DFT results

## HfNbN2 (P-3m1), (11-20) surface, 7.5 Å film
PET-OMat-S (machine-learned potential) results
surface energy: 2.1 J/m²

## HfO2 (Pca21), (100) surface, 7.8 Å film
GGA-PBE results
remark: doubtful: it includes the strain energy of another functional's geometry
surface energy: 1.2 J/m²

## Zr3Si2 (P4/mbm), (100) surface, 3.6 Å film
GGA-PBE results
surface energy: 2.3 J/m²

## In3PAsSb(100) slab (Imm2), film thickness 11.1 Å
RPBE results
remark: doubtful: it includes the strain energy of another functional's geometry
surface energy: 0.3 J/m²

## Mg2Pt3O8 (R-3m), (0001) surface, 9.7 Å film
GGA-PBEsol results
surface energy: 0.7 J/m²

## TiW4(100) slab (C2/m), film thickness 12.9 Å
PET-OMat-S (machine-learned potential) results
surface energy: 3.3 J/m²

## PdNiGeSi(110) slab (Pmm2), film thickness 7.0 Å
GGA-PBEsol results
surface energy: 1.0 J/m²

## SnSiO4(010) slab (Pc), film thickness 16.0 Å
GGA-PBEsol results
surface energy: 0.7 J/m²

## GeSc2Te4(100) slab (I-4m2), film thickness 5.8 Å
GGA-PBE results
remark: doubtful: it includes the strain energy of another functional's geometry
surface energy: 0.1 J/m²

## wurtzite BP(10-10) slab, film thickness 8.3 Å
r²SCAN results
remark: doubtful: it includes the strain energy of another functional's geometry
surface energy: 1.6 J/m²

## GaInAsSb(11-20) slab (R3m), film thickness 6.5 Å
PET-MAD-S 1.6+D3(BJ) (machine-learned potential) results
surface energy: 0.7 J/m²

## PtCu4(10-11) slab (R-3m), film thickness 6.7 Å
PET-OMat-S (machine-learned potential) results
surface energy: 1.7 J/m²

## SnGeO4(010) slab (Cmmm), film thickness 6.6 Å
r²SCAN+rVV10 results
remark: doubtful: it includes the strain energy of another functional's geometry
surface energy: 1.4 J/m²

## nickeline (NiAs) (P63/mmc), (11-20)-oriented surface, film thickness 5.4 Å
r²SCAN results
remark: doubtful: it includes the strain energy of another functional's geometry
surface energy: 1.2 J/m²

## wurtzite ZnS(10-10) slab (P63mc), film thickness 9.8 Å
Stillinger-Weber (force field) results
surface energy: 1.0 J/m²

## Zr2Co2In(100) slab (P4/mbm), film thickness 3.5 Å
GGA-PBEsol results
surface energy: 1.9 J/m²

## Ni2H(11-20) slab (R-3m), film thickness 5.1 Å
GGA-PBE results
surface energy: 2.0 J/m²

## rh-In2O3(0001) slab, film thickness 4.8 Å
GGA-PBEsol results
surface energy: 1.3 J/m²

## HfZrO4(001) slab (P21/c), film thickness 8.1 Å
GGA-PBE results
surface energy: 1.4 J/m²

## Li2ZnSi3(11-20) slab (P3m1), film thickness 4.1 Å
GGA-PBE results
surface energy: 0.7 J/m²

## CuAuSn(001) slab (I4/mmm), film thickness 6.4 Å
PET-OMat-S (machine-learned potential) results
surface energy: 0.6 J/m²

## RuCuAl4(11-20) slab (R-3m), film thickness 8.2 Å
GGA-PBE results
surface energy: 1.3 J/m²

## OsS2(100) slab (Pnnm), film thickness 9.0 Å
GGA-PBEsol results
surface energy: 2.3 J/m²

## CoPd(11-20) slab (P-6m2), film thickness 8.0 Å
GGA-PBEsol results
surface energy: 2.1 J/m²

## h-TiAl2(010) slab, film thickness 12.1 Å
GGA-PBEsol results
remark: doubtful: it includes the strain energy of another functional's geometry
surface energy: 1.8 J/m²

## NiFe(100) slab (P4/nmm), film thickness 3.7 Å
EAM (force field) results
surface energy: 2.0 J/m²

## Al(111) slab, film thickness 4.7 Å
PET-MAD-S 1.6 (machine-learned potential) results
surface energy: 0.9 J/m²
experimental value: Al (Fm-3m): mean surface energy = 1.08 J/m² (at the melting point)

## hawleyite (CdS), (110)-oriented surface, film thickness 6.2 Å
GGA-PBEsol results
surface energy: 0.5 J/m²

## L11 NiCu (R-3m), (11-20) surface, 6.3 Å film
GGA-PBE results
surface energy: 2.0 J/m²

## tetragonal YC2(100) slab, film thickness 5.4 Å
LDA results
remark: doubtful: it includes the strain energy of another functional's geometry
surface energy: 1.6 J/m²

## KZn2Ga2 (P4/nmm), (100) surface, 4.4 Å film
SevenNet-l3i5 (machine-learned potential) results
surface energy: 0.3 J/m²

## NaHg2(10-10) slab (P6/mmm), film thickness 4.5 Å
r²SCAN results
remark: doubtful: it includes the strain energy of another functional's geometry
surface energy: 0.5 J/m²